Calculated properties

## Si: silicon with 1 P and 2 Sb added, and 4 Si removed, in charge state +2, structure 561e14
PBEsol results
energy change from the start: 0.06 eV

## HfO2: the (−111) surface of monoclinic HfO2 with 2 Cl, 2 F and 2 H added, structure 073700
r2SCAN results
energy change from the start: -3.09 eV

## BN: monolayer hexagonal BN with 3 C and 1 O added, and 3 B removed, structure 3619e6
r2SCAN results
energy change from the start: -3.01 eV

## MoS2: monolayer MoS2 with 2 O and 1 H added, and 1 Mo removed, structure 4b441d
PBEsol results
energy change from the start: 0.17 eV

## SiO2: α-quartz with 1 C and 2 H added, in charge state +2, structure ae474f
r2SCAN results
energy change from the start: -0.41 eV

## GaN: GaN with 1 Al and 2 H added, and 1 Ga removed, in charge state +2, structure 63a261
r2SCAN results
energy change from the start: -0.23 eV